{"compound": "CH3C(O)OOH + GeHF(GeH3)2 → CH3COOH + GeF(OH)(GeH3)2 (in water)", "system": "undissociated molecules at 1 mol/L in pure water, no explicit solvent", "method": "r2SCAN-D4/SMD//B3LYP-D4", "remark": "checked against only a few measurements", "Gibbs energy of reaction at 25 °C [kJ/mol]": -367.6}
{"compound": "reaction of Si(OH)3(OHf(OH)3) with H3PO4 in water to give Si(OH)3(OP(O)(OH)2) and Hf(OH)4", "system": "undissociated molecules at 1 mol/L in pure water, no explicit solvent", "method": "LC-ωPBE-D3(BJ)/SMD//B3LYP-D4", "remark": "checked against only a few measurements", "Gibbs energy of reaction at 25 °C [kJ/mol]": 22.6}
{"compound": "the aqueous reaction H11N5Si3 (SMILES N[Si]1(N)N[SiH2]N[SiH2]N1) + H3PO4 → Si(NH2)2(OP(O)(OH)2)(NHSiH2NHSiH2NH2)", "system": "undissociated molecules at 1 mol/L in pure water, no explicit solvent", "method": "LC-ωPBE-D3(BJ)/SMD//B3LYP-D4", "remark": "checked against only a few measurements", "Gibbs energy of reaction at 25 °C [kJ/mol]": -71.4}
{"compound": "the aqueous reaction HCl + GaCl2(PH2)(H2O) → PH3 + GaCl3(H2O)", "system": "undissociated molecules at 1 mol/L in pure water, no explicit solvent", "method": "ωB97M-V/C-PCM//B3LYP-D4", "remark": "checked against only a few measurements", "Gibbs energy of reaction at 25 °C [kJ/mol]": -66.0}
{"compound": "H2O + GeH(SiH3)3 → GeH(OH)(SiH3)2 + SiH4 (in water)", "system": "undissociated molecules at 1 mol/L in pure water, no explicit solvent", "method": "ωB97M-V/SMD//B3LYP-D4", "remark": "checked against only a few measurements", "Gibbs energy of reaction at 25 °C [kJ/mol]": 6.5, "electronic energy of reaction [kJ/mol]": 24.3}
{"compound": "aqueous reaction H3PO4 + In(OH)2(OIn(OH)2(H2O))(H2O) → P(O)(OH)2(OIn(OH)2(H2O)) + In(OH)3(H2O)", "system": "undissociated molecules at 1 mol/L in pure water, no explicit solvent", "method": "r2SCAN-D4/SMD//B3LYP-D4", "remark": "checked against only a few measurements", "Gibbs energy of reaction at 25 °C [kJ/mol]": -7.9}
{"compound": "reaction of Ge(OH)3(OGe(OH)3) with CH3COOH in water to give Ge(OH)3(OC(O)(CH3)) and Ge(OH)4", "system": "undissociated molecules at 1 mol/L in pure water, no explicit solvent", "method": "r2SCAN-D4/SMD//B3LYP-D4", "remark": "checked against only a few measurements", "Gibbs energy of reaction at 25 °C [kJ/mol]": 4.2}
{"compound": "NH2OH + Ge(OH)3(OSiH3) → Ge(OH)3(ONH2) + SiH3(OH) (in water)", "system": "undissociated molecules at 1 mol/L in pure water, no explicit solvent", "method": "LC-ωPBE-D3(BJ)/SMD//B3LYP-D4", "remark": "checked against only a few measurements", "Gibbs energy of reaction at 25 °C [kJ/mol]": 17.5}
{"compound": "process H2O2 + Si(OH)3(OAl(OH)2(H2O)) → Al(OH)2(OOH)(H2O) + Si(OH)4 in the aqueous phase", "system": "undissociated molecules at 1 mol/L in pure water, no explicit solvent", "method": "PBE0-D3(BJ)/SMD//B3LYP-D4", "remark": "checked against only a few measurements", "Gibbs energy of reaction at 25 °C [kJ/mol]": 34.4}
{"compound": "aqueous reaction HF + H15FSi10 (SMILES F[SiH]1[SiH]2[SiH2][SiH]3[SiH2][SiH]([SiH2]2)[SiH2][SiH]1[SiH2]3) → H16F2Si10 (SMILES F[SiH](F)[SiH]1[SiH2][SiH]2[SiH2][SiH2][SiH2][SiH]([SiH2]2)[SiH2]1)", "system": "undissociated molecules at 1 mol/L in pure water, no explicit solvent", "method": "ωB97M-V/C-PCM//B3LYP-D4", "remark": "checked against only a few measurements", "Gibbs energy of reaction at 25 °C [kJ/mol]": -90.4}
{"compound": "aq. reaction yielding SiH3(NH2) + Si(NH2)3(OP(O)(OH)2) from Si(NH2)3(NHSiH3) + H3PO4", "system": "undissociated molecules at 1 mol/L in pure water, no explicit solvent", "method": "ωB97M-V/SMD//B3LYP-D4", "remark": "checked against only a few measurements", "Gibbs energy of reaction at 25 °C [kJ/mol]": -74.6, "electronic energy of reaction [kJ/mol]": -85.0}
{"compound": "aqueous reaction H2O + Zn(OH)(OZn(OH)(H2O)2)(H2O)2 → Zn(OH)2(H2O)2 + Zn(OH)2(H2O)2", "system": "undissociated molecules at 1 mol/L in pure water, no explicit solvent", "method": "ωB97M-V/C-PCM//B3LYP-D4", "remark": "checked against only a few measurements", "Gibbs energy of reaction at 25 °C [kJ/mol]": 75.9}
{"compound": "aqueous-phase reaction of Y(OH)2(OYF2(H2O))(H2O) with H2O2 to give YF2(OOH)(H2O) and Y(OH)3(H2O)", "system": "undissociated molecules at 1 mol/L in pure water, no explicit solvent", "method": "r2SCAN-D4/SMD//B3LYP-D4", "remark": "checked against only a few measurements", "Gibbs energy of reaction at 25 °C [kJ/mol]": 21.4}
{"compound": "HF + Hf(OH)3(NH2) → NH3 + HfF(OH)3 (in water)", "system": "undissociated molecules at 1 mol/L in pure water, no explicit solvent", "method": "r2SCAN-D4/SMD//B3LYP-D4", "remark": "checked against only a few measurements; the continuum hydrates HF too weakly", "Gibbs energy of reaction at 25 °C [kJ/mol]": -132.4}
{"compound": "reaction between Si(NH2)3(OSiH3) and H3PO4 in aqueous solution giving Si(NH2)3(OP(O)(OH)2) and SiH3(OH)", "system": "undissociated molecules at 1 mol/L in pure water, no explicit solvent", "method": "r2SCAN-D4/SMD//B3LYP-D4", "remark": "checked against only a few measurements", "Gibbs energy of reaction at 25 °C [kJ/mol]": -31.1}
{"compound": "reaction H3PO4 + B(OH)2(OB(OH)2) → P(O)(OH)2(OB(OH)2) + B(OH)3 in water", "system": "undissociated molecules at 1 mol/L in pure water, no explicit solvent", "method": "ωB97M-V/SMD//B3LYP-D4", "remark": "checked against only a few measurements", "Gibbs energy of reaction at 25 °C [kJ/mol]": -1.3, "electronic energy of reaction [kJ/mol]": -3.0}